Task: estimate the HSE06 hybrid DFT result for a V$_{\mathrm{O}}$-V$_{\mathrm{O}}$ pair in alpha-quartz SiO$_{2}$ (space group P3$_{2}$21, No. 154) (net spin 1 μB at charge +3 and 0 μB at charge +2, in a metastable form at charge +2) (remark: one charge is never the lowest (negative U); an unsure charge correction; such energies were too low in their lab check).
Answer: vertical emission energy if radiative (electron capture at charge +3) 3.15 eV, vertical photoionization energy (electron release from charge +2) 7.73 eV, vertical emission energy if radiative (hole capture at charge +2) 0.09 eV and vertical photoionization energy (hole release from charge +3) 4.67 eV

Task: estimate the ωB97X-D3(BJ) result for the homogeneous gas reaction RuCl₂(CO)₃ + SiCl₃ → RuCl(CO)₃ + SiCl₄ (abstraction route).
Answer: Hirshfeld charge on the Ru in the first product 0.29 e, Si-Cl distance (new bond in the second product) 2.02 Å, Si-Cl Mayer bond order (new bond in the second product) 1.25 and Hirshfeld charge on the Si in the second product 0.34 e

Task: estimate the DD-PBE0 on HSE06 geometries result for a Mg$_{\mathrm{Si}}$-C$_{\mathrm{i}}$ pair in 4H-SiC (4H polytype, charge -1, spin 1/2, on the quasi-cubic site of Si, about Cs symmetry, nucleus: Si with 4 C at 1.78 to 1.87 Å, 1.78 Å from the atom with the most spin, mean of 2 alike).
Answer: net spin on the atom (in its Voronoi cell) 0.052 electrons

Q: What does HSE06 on r²SCAN geometries give for an O atom (bonded to 2 In and 1 Ga; 3.48 Å from the defect) at interstitial H (charge -1; as a hydroxyl; nearest metals Ga at 2.3 Å, Ga at 2.4 Å, In at 2.6 Å, In at 2.8 Å and Ga at 3.0 Å) in amorphous In-Ga oxide (In:Ga = 2:1) (remark: such values missed their lab check; a learned potential made the glass; it may ionize in a larger cell; metals trap two of the electrons, and in HSE06 such forms are almost never as stable as charge +1; includes a lasting rearrangement of the glass)?
A: The quadrupole coupling C_Q of ¹⁷O is 6.08 MHz.

Q: What does RPBE//rev-vdW-DF2 give for CH3N(CH2)CH2CH2N(CH3)CH3 adsorbed on Al-terminated NiAl(100) (remark: the same calculation in rev-vdW-DF2 missed its lab check)?
A: The formation energy (against CH4(g), NH3(g) and H2(g)) is 6.86 eV.

Task: estimate the DFT (PBEsol) result for random substitution of silicon by aluminum in NiSi$_{2}$ (space group Fm-3m, No. 225) (12.1 per 100 lattice sites, or 18% of the Si sites).
Answer: root-mean-square displacement of the atoms from their lattice sites 0.05 Å and largest principal strain against the perfect crystal at equal volume (in any cell, uncertain by up to 2 points) 0.3 %

Q: What does rev-vdW-DF2 give for an ordered monolayer of the carboxylic acid C13H23F3O2 (R-COOH → RCOO* + ½ H2, R = 12,12,12-trifluorododecyl) on Au(111) (clean surface) (3.92 molecules per nm², 2 per cell) (remark: this kind of calculation missed its lab check; such tilts were far too large; without the herringbone reconstruction)?
A: The mean tilt of the tails from the surface normal is 44 degrees.

Q: What does PBEsol ΔSCF on HSE06 geometries give for an O atom (bonded to 3 Al at 1.77 to 1.82 Å; 1.4 Å into the amorphous Al2O3 from the interface) in a stack of non-crystalline Al$_{2}$O$_{3}$ layer over a non-crystalline InGaZnO$_{4}$ underlayer (remark: atoms' shifts narrowly missed their lab check; one small model of the interface)?
A: The core-level O 1s binding-energy shift (relative to the mean line inside the amorphous Al2O3) is 0.69 eV, the initial-state part of the O 1s shift (relative to the mean line inside the amorphous Al2O3) is 0.66 eV and the final-state (screening) part of the O 1s shift (relative to the mean line inside the amorphous Al2O3) is 0.03 eV.

Q: What does r2SCAN meta-GGA give for an O atom (bonded to 3 In; 3.37 Å from the defect) at an O vacancy (charge 0; the missing O was bonded to 2 In and 2 Zn; nearest metals In at 1.6 Å, Zn at 1.9 Å, In at 2.2 Å, Zn at 2.7 Å and In at 3.8 Å) in a-InZnO (In:Zn = 5:1) (remark: not checked against measurements; a learned potential made the glass; it may ionize in a larger cell; with the core hole its sign may differ)?
A: The initial-state O 1s binding-energy shift (relative to its element's mean in the defect-free film) is -0.39 eV and the initial-state O 1s binding-energy shift (relative to the same atom without the defect) is 0.03 eV.

Q: What does HSE06 on r²SCAN geometries give for a Ga atom (bonded to 4 O; 2.57 Å from the defect) at interstitial H (charge +1; as a hydroxyl; nearest metals Ga at 2.4 Å, Ga at 2.6 Å, In at 2.6 Å, Zn at 2.8 Å and In at 3.3 Å) in amorphous In-Ga-Zn oxide (In:Ga:Zn = 1:4:1) (remark: such values missed their lab check; a learned potential made the glass; includes a lasting rearrangement of the glass)?
A: The quadrupole coupling C_Q of ⁷¹Ga is -13.5 MHz.

Q: What does BEEF-vdW on rescaled rev-vdW-DF2 geometries give for inward diffusion of F on Ni-terminated δ-Ni$_{2}$Si (100) (axes b < a < c, 1.9 F atoms/nm², from its most stable site on the surface to that up to 2.15 Å deep) (remark: not checked against measurements; the saddle leads to a state with a displaced host atom)?
A: The overall barrier (without zero-point energy) is 3.71 eV.

Task: estimate the HSE06 at r²SCAN's lattice result for N$_{\mathrm{i}}$ in wurtzite AlN (charge -1, Cs symmetry).
Answer: bond length N-N (at the defect) 1.486 Å